Computed values

1. Au (gold) (Fm-3m, No. 225), substitutional Al on the Au site at the 1/2⟨110⟩ 60° dislocation, 1/2⟨110⟩(111) slip system, dislocation line along ⟨110⟩, one defect every 8.7 Å along the dislocation: PBEsol dNN(Al) at the dislocation core 2.67 angstrom, q_Löwdin(Al) at the dislocation core -0.88 e, core-centre distance of the minimum-energy site 3.5 angstrom, Voronoi excess volume of its most favourable core site before segregation -1.3 %